Simulation summary

Formula; Space group; System; Theory; Remark; Density of states N(E) averaged over approximately EF ± 0.4 eV [states/eV per atom]
cubic Ba2ScPbO6; Fm-3m; -; PBEsol; doubtful: the average over energy may be far from the value at the Fermi level itself, and can even change the other way; 0.731
tetragonal LaPt3Sb; I4mm; neutral missing Pt atom (V_Pt) (9-fold site), supercell size: 25 atoms; r2SCAN; -; 0.542